DFT results

Calculations on the surface reaction SiH<sub>2</sub>I<sub>2</sub>* → SiH<sub>2</sub>I* + I* on the silicon-terminated (111) face of C54-phase TiSi<sub>2</sub> at an initial N(CH<sub>3</sub>)<sub>2</sub> coverage of 3.7 per nm² (1.36 nm² cell) with optB88-vdW//rev-vdW-DF2 (remark: the same calculation in rev-vdW-DF2 missed its lab check on clean surfaces' barriers; the layer rearranges into a higher form than its reference, and a lower one may exist; any barrier to entering the layer is left out) yield an energy of the transition state relative to the gas-phase reactant of 0.07 eV.